compound  case  functional  remark  oxygen-17 quadrupolar coupling C_Q [MHz]
low-density non-crystalline InGaZnO4 (mass density 5.53 g/cm³)  O atom (bonded to 2 In and 2 Zn at 1.94 to 2.36 Å), defect-free, quenched sample 8  r2SCAN with semicore states  such values missed their lab check; a learned potential made the glass  1.23